| formula | system | functional | remark | Bader charge of Al (ground state) [e] | Bader charge of Al (with the core hole, counting its charge) [e] |
|---|---|---|---|---|---|
| bare, unpassivated (0001) surface of the α polymorph of Al2O3 | surface Al atom (bonded to H and 3 O; 0.5 Å above the adsorbate-free surface's top heavy atom) beside reacted Si2H6 (split into H5Si2 (on O) and H (on Al)), adsorbed at an areal density of 0.73/nm² | r²SCAN on r²SCAN+rVV10 geometries | other products may be lower | 2.43 | 2.77 |